Calculated properties

Crystal; Case; Functional; Result
gaseous AlCl(OEt)⁺; singlet, cation of: chloro(ethoxo)aluminium; ωB97X-D3(BJ); "Hirshfeld charge of the aluminum atom 0.87 e; Hirshfeld charge of the chlorine atom -0.03 e; net Hirshfeld charge on the ethoxide ligand 0.17 e"
gaseous Al(O2CH)3; name: tris(formato)aluminium; ωB97X-D3(BJ); "Hirshfeld charge of the aluminum atom 0.53 e; Hirshfeld charge on each formato ligand -0.17 e"
gaseous AlH(iPr); name: hydrido(isopropyl)aluminium; ωB97X-D3(BJ); "Hirshfeld charge of the aluminum atom 0.33 e; Hirshfeld charge of the lone H atom attached to the central Al atom -0.17 e; sum of Hirshfeld atomic charges over the isopropyl group -0.17 e; spin population (Hirshfeld) of the aluminum atom 0.78; Hirshfeld spin density on the terminal H of the central Al atom 0.08; Hirshfeld spin population on the isopropyl ligand 0.14"
gaseous Al(SiH3)Cl⁺; singlet, cation of: chloro(silyl)aluminium; ωB97X-D3(BJ); "Hirshfeld charge of the aluminum atom 0.76 e; Hirshfeld group charge q(silyl) 0.28 e; Hirshfeld charge of the chlorine atom -0.05 e"